{"compound": "Tl2HgSnTe4", "space_group": "I-42m", "method": "HSE06", "theoretical minimum vertical gap between the valence and conduction bands [eV]": 0.81, "theoretical Eg^SOC [eV]": 0.38, "theoretical smallest direct gap including spin–orbit coupling (SOC) [eV]": 0.66}
{"compound": "Ba(OH)Br·2H₂O", "space_group": "P4/nmm", "method": "GW (G0W0 from r²SCAN)", "theoretical minimum vertical gap between the valence and conduction bands [eV]": 8.01, "Z factor at the valence band edge": 0.80, "spectral weight of the quasiparticle peak at the CBM": 0.86, "theoretical Eg^SOC [eV]": 7.91, "theoretical smallest direct gap including spin–orbit coupling (SOC) [eV]": 7.95}
{"compound": "C₁₂H₁₇N₃O₂", "space_group": "P1̄", "method": "HSE06", "theoretical minimum vertical gap between the valence and conduction bands [eV]": 3.68, "theoretical Eg^SOC [eV]": 3.68}
{"compound": "Ba1 Cu4 S2 Se1", "space_group": "P4/mmm", "method": "HSE06", "theoretical minimum vertical gap between the valence and conduction bands [eV]": 0.76, "theoretical Eg^SOC [eV]": 0.71, "theoretical smallest direct gap including spin–orbit coupling (SOC) [eV]": 0.71}
{"compound": "MoN2", "space_group": "P-6m2", "method": "HSE06", "theoretical minimum vertical gap between the valence and conduction bands [eV]": 1.77, "theoretical Eg^SOC [eV]": 1.19}
{"compound": "CaRhIrP2", "space_group": "P3221", "method": "HSE06", "theoretical minimum vertical gap between the valence and conduction bands [eV]": 0.68, "theoretical Eg^SOC [eV]": 0.55, "theoretical smallest direct gap including spin–orbit coupling (SOC) [eV]": 0.61}
{"compound": "Cd2 Eu1 I6", "space_group": "R3̄m", "method": "HSE06", "theoretical minimum vertical gap between the valence and conduction bands [eV]": 2.28}
{"compound": "Rb2BiInTe4", "space_group": "I-42m", "method": "HSE06", "theoretical minimum vertical gap between the valence and conduction bands [eV]": 1.76, "theoretical Eg^SOC [eV]": 0.59, "theoretical smallest direct gap including spin–orbit coupling (SOC) [eV]": 1.44}
{"compound": "Ca3 N3 Nb1", "space_group": "Cmcm", "method": "HSE06", "theoretical minimum vertical gap between the valence and conduction bands [eV]": 1.20, "theoretical Eg^SOC [eV]": 1.20}
{"compound": "Bi₂Se₃ (bismuth selenide)", "space_group": "C2/m", "method": "HSE06", "theoretical minimum vertical gap between the valence and conduction bands [eV]": 1.37, "theoretical Eg^SOC [eV]": 0.80, "theoretical smallest direct gap including spin–orbit coupling (SOC) [eV]": 0.81, "experimental value": "Bi2Se3 (tetradymite type, R-3m): band gap = 0.28 eV"}
{"compound": "C₁₇H₁₇N₃O₂", "space_group": "Pc", "method": "HSE06", "theoretical minimum vertical gap between the valence and conduction bands [eV]": 3.11, "theoretical Eg^SOC [eV]": 3.11}
{"compound": "Ge12 P3 Pd1 Si16", "space_group": "P1", "method": "HSE06", "theoretical minimum vertical gap between the valence and conduction bands [eV]": 0.35}
{"compound": "Ag1 O24 P6 Sn4", "space_group": "P1̄", "method": "r2SCAN", "theoretical minimum vertical gap between the valence and conduction bands [eV]": 0.31, "theoretical Eg^SOC [eV]": 0.27}
{"compound": "GaVF4", "space_group": "C2/c", "method": "HSE06", "theoretical minimum vertical gap between the valence and conduction bands [eV]": 2.56}
{"compound": "NiCrO₄ (nickel chromate)", "space_group": "C2/m", "method": "r²SCAN+U", "theoretical minimum vertical gap between the valence and conduction bands [eV]": 2.23}
{"compound": "SrRuO₃ (SRO)", "space_group": "P6₃/mmc", "method": "HSE06", "theoretical minimum vertical gap between the valence and conduction bands [eV]": 1.09}
{"compound": "Ge2ON2", "space_group": "Cc", "method": "HSE06", "theoretical minimum vertical gap between the valence and conduction bands [eV]": 4.29, "theoretical Eg^SOC [eV]": 4.07}
{"compound": "C₁₄H₁₇N₅O", "space_group": "P1̄", "method": "HSE06", "theoretical minimum vertical gap between the valence and conduction bands [eV]": 3.16, "theoretical Eg^SOC [eV]": 3.13}
{"compound": "At2 Se1 Sr2", "space_group": "P3̄m1", "method": "r²SCAN+rVV10", "theoretical minimum vertical gap between the valence and conduction bands [eV]": 3.42, "theoretical Eg^SOC [eV]": 2.15, "theoretical smallest direct gap including spin–orbit coupling (SOC) [eV]": 2.64}
{"compound": "F6 Fe1 In1 V1", "space_group": "C2", "method": "HSE06", "theoretical minimum vertical gap between the valence and conduction bands [eV]": 2.55}
{"compound": "Na₂Ru(NO)(NO₂)₄(OH)·2H₂O", "space_group": "C2/m", "method": "HSE06", "theoretical minimum vertical gap between the valence and conduction bands [eV]": 3.52, "theoretical Eg^SOC [eV]": 3.51}
{"compound": "Cs3SbS4·H2O", "space_group": "P21/c", "method": "HSE06", "theoretical minimum vertical gap between the valence and conduction bands [eV]": 3.46, "theoretical Eg^SOC [eV]": 3.45, "theoretical smallest direct gap including spin–orbit coupling (SOC) [eV]": 3.46}
{"compound": "Na1 O6 V1 W1", "space_group": "Cm", "method": "HSE06", "theoretical minimum vertical gap between the valence and conduction bands [eV]": 4.49, "theoretical Eg^SOC [eV]": 4.48, "theoretical smallest direct gap including spin–orbit coupling (SOC) [eV]": 4.50}
{"compound": "C14H13N2O6V", "space_group": "P-1", "method": "r²SCAN+rVV10", "theoretical minimum vertical gap between the valence and conduction bands [eV]": 1.33}